compound  symmetry  functional  remark  semilocal EA [eV]  semilocal ionization energy [eV]
Cu2CdGeTeS3(11-2) surface  Cm, #8  r²SCAN+rVV10  a learned potential puts a cut that couldn't be used 0.12 J/m² lower  4.53  5.05